Simulation summary

Within r2SCAN with semicore states, a Ga atom (bonded to 4 O at 1.85 to 1.89 Å) (the 2nd highest in coupling of 3 such) in amorphous In-Ga mixed oxide with a molar In-to-Ga ratio of 1:5 (melt-quench model no. 7, without defects) (remark: such values missed their lab check; a learned potential made the glass) is found to have a ⁷¹Ga quadrupole coupling C_Q (eQV_zz/h) of 19.0 MHz.
Within r²SCAN, a Ga atom (with a share of the trapped electrons; neighbours O at 1.86, 1.88 and 1.90 Å; nearest metal In at 2.50 Å; 2.56 Å from the defect) at interstitial H (charge -1; as a hydroxyl; nearest metals Ga at 2.3 Å, Ga at 2.4 Å, Ga at 2.6 Å, Ga at 3.0 Å and In at 3.3 Å) in amorphous In-Ga mixed oxide with a molar In-to-Ga ratio of 1:2 (remark: such values missed their lab check; a learned potential made the glass; metals trap two of the electrons, and in HSE06 such forms are almost never as stable as charge +1) is found to have a ⁷¹Ga quadrupole coupling C_Q (eQV_zz/h) of 13.9 MHz and an asymmetry parameter of the nuclear quadrupole interaction of 0.81.
A Ga atom (bonded to 4 O; 2.37 Å from the defect) at an O vacancy holding two H (charge +2; as one H on metal and a hydroxyl; the missing O was bonded to 2 Ga and 2 Zn; nearest metals Ga at 1.9 Å, Zn at 1.9 Å, Ga at 2.4 Å, Zn at 2.5 Å and Zn at 3.3 Å) in amorphous Ga-Zn mixed oxide with a molar Ga-to-Zn ratio of 2:1 was studied in LAK on r2SCAN geometries (remark: such values missed their lab check; a learned potential made the glass), where its ⁷¹Ga quadrupole coupling C_Q (eQV_zz/h) equals 19.0 MHz.
A Ga atom (bonded to 4 O; 3.29 Å from the defect) at interstitial H (charge +1; as a hydroxyl; nearest metals Ga at 2.3 Å, Ga at 2.6 Å, In at 2.7 Å, Zn at 3.0 Å and Ga at 3.2 Å) in a-In–Ga–Zn–O with cation ratio In:Ga:Zn = 1:4:1 was studied in r²SCAN (remark: such values missed their lab check; a learned potential made the glass), where its ⁷¹Ga quadrupole coupling C_Q (eQV_zz/h) equals -12.2 MHz and its asymmetry parameter of the nuclear quadrupole interaction equals 0.14.